{"formula": "reaction [Ni(H2O)6]²⁺ + C6H6NO6³⁻ ⇌ [Ni(C6H6NO6)(H2O)2]⁻ + 4 H2O in aqueous solution", "case": "ligand, in any protonation state: nitrilotriacetate", "xc": "LC-ωPBE-D3(BJ)/SMD//B3LYP-D4 with no outer waters", "remark": "the same calculation in ωB97M-V/SMD missed its lab check; the method's mean absolute error on like measurements is 8.8 log units", "log10 of the association constant at 25 °C": 34.9}
{"formula": "4H-SiC(0001) slab with one OH adsorbed on each top-layer Si atom", "case": "etch step (*C)3Si(OH) + HF(g) + H2O(g) → (*C)2SiF(OH) + *CH + H2O(g) (HF breaking the Si-C back bond, with H2O as the proton's relay), 0.98 nm² surface cell", "xc": "rev-vdW-DF2//r2SCAN+rVV10", "remark": "not checked against measurements; a better way to the gas may need less; on the hexagonally stacked one of this polytype's two terraces", "E_des of the gaseous product [eV]": 0.41}
{"formula": "GaAs", "case": "vacancy–N defect pair (V_{Ga}–N_{As}), charge -2, spin 1/2, about C1 symmetry, nucleus: Ga with 4 As at 2.47 to 2.50 Å, 5.77 Å from the atom with the most spin", "xc": "HSE06", "∫(ρ↑ − ρ↓) dV over the atom's Voronoi cell [electrons]": 0.037, "s contribution to the site's PAW-sphere spin magnetisation [electrons]": 0.003, "p-orbital spin population in the atom's PAW sphere [electrons]": 0.023, "d-orbital spin population in the atom's PAW sphere [electrons]": 0.005}
{"formula": "PF3 on Rh(211)", "xc": "RPBE//rev-vdW-DF2", "remark": "the same calculation in rev-vdW-DF2 missed its lab check", "adsorption energy (negative values indicate binding) [eV]": -1.37, "formation energy w.r.t. HF(g) + PH3(g) + H2(g) [eV]": -2.38}
{"formula": "wurtzite-structure Al0.83Sc0.17N with 4.17% of its cation sites occupied by In", "case": "fully relaxed, one Al38Sc8In2N48 SQS, uniform switching through the layered hexagonal (P6_3/mmc) structure", "xc": "HSE06 on r2SCAN+rVV10 geometries", "calculated band gap (at the transition state) [eV]": 3.5}
{"formula": "CrB-type VB", "xc": "r2SCAN + Boltzmann transport", "remark": "this method missed its lab check", "a-axis electron mean free path at 295 K, ρλ/ρ_ph [nm]": 13.7, "λ_b at 295 K, electron mean free path from (ρλ)_b/ρ_ph,b [nm]": 13.8, "phonon-limited electron mean free path at 295 K along the c axis, calculated as ρλ divided by the phonon-limited resistivity [nm]": 13.4, "a-axis electron mean free path at 295 K (current-weighted average) [nm]": 15.1, "current-weighted average electronic mean free path in the b direction at 295 K [nm]": 15.1, "current-weighted electron mean free path along the c axis at 295 K [nm]": 14.6}
{"formula": "otherwise adsorbate-free Si0.75Ge0.25(001)-2×1", "case": "reaction H* + H* → H2(g) (recombinative desorption) at the two atoms of one dimer (Si-H and Si-H), 2.41 nm² surface cell", "xc": "HSE06-D3(BJ)//r2SCAN+rVV10", "remark": "r2SCAN+rVV10 missed its lab check on barriers; one random arrangement of the alloy", "activation energy E_a [eV]": 2.42, "reverse barrier from the adsorbed products [eV]": 0.52}
{"formula": "α-cristobalite SiO2(101) with 4.9 Cl per nm²", "case": "reaction Mo(CO)6 → Mo(CO)5* + CO, 1.63 nm² cell, gas at 10 Pa", "xc": "transition-state theory on HSE06-D3(BJ)//r2SCAN+rVV10", "remark": "r2SCAN+rVV10 missed its lab check on sticking probabilities", "Arrhenius parameter E_a for the rate constant from the adsorbed state at 250 °C [eV]": 1.47, "log10 of the surface reaction rate constant relative to the adsorbed state, k in s⁻¹, T = 250 °C": -0.2, "log10 of the back-reaction rate constant in s⁻¹ at 250 °C": 10.2, "log10 of the fraction of impinging molecules that react at 250 °C": -12.9}
{"formula": "oxygen-deficient Y-doped rutile TiO2 (2 Ti-site Y and 1 O vacancy in 8 f.u.)", "case": "epitaxial (110) film at +2% biaxial strain, lowest in energy of the configurations tested, Imm2, referred to ideal rutile axes, a ≤ b", "xc": "PBEsol", "remark": "not checked against measurements; for one orientation of the dopants; undoped rutile TiO2 comes out much too soft; includes local shifts around the defects", "site-averaged Ti polar displacement δ_a [Å]": 0.075, "average Ti polar off-centering along b [Å]": 0.075, "average polar shift of Ti in the c direction [Å]": 0.000, "ionic polarisation (point-charge model, formal valences) [μC cm⁻²]": 9.9}
{"formula": "amorphous indium-zinc oxide (2:1 In:Zn)", "case": "Zn atom (bonded to 5 O; to 4 O without the defect; 2.00 Å from the defect) at an O vacancy (charge +2; the missing O was bonded to 1 In and 3 Zn; nearest metals Zn at 2.0 Å, Zn at 2.0 Å, Zn at 2.3 Å, In at 2.7 Å and In at 3.3 Å)", "xc": "r2SCAN", "remark": "not checked against measurements; a learned potential made the glass; without the cell's charged background, about 0.2 eV higher per unit of positive charge; with the core hole its sign may differ", "initial-state chemical shift of the Zn 1s binding energy from its mean in the defect-free film [eV]": 0.36, "initial-state Zn 1s core-level binding energy shift relative to the same atom in the defect-free structure [eV]": 0.05}
{"formula": "interstitially incorporated Mg in amorphous Zr2Al2O7", "case": "E_F at midgap", "xc": "r2SCAN+rVV10 on r2SCAN geometries", "remark": "not checked against measurements; a learned potential made the glass", "thermodynamically stable charge state [e]": 2}
{"formula": "Pca2₁ ZrO2 with 6.25% Cd on cation sites, compensated by vacancies on 3.12% of O sites", "case": "0 GPa, Zr30Cd2O62 quasirandom supercell, single configuration, single domain, 1-axis on the long axis, 3-axis on the polarization vector as defined from cubic fluorite", "xc": "LDA", "remark": "not checked against measurements", "piezoelectric modulus e33 [C m⁻²]": -1.41, "piezoelectric modulus e31 [C m⁻²]": -0.66, "piezoelectric modulus e32 [C m⁻²]": -1.58, "piezoelectric modulus e15 [C m⁻²]": -0.03, "piezoelectric modulus e24 [C m⁻²]": 0.66}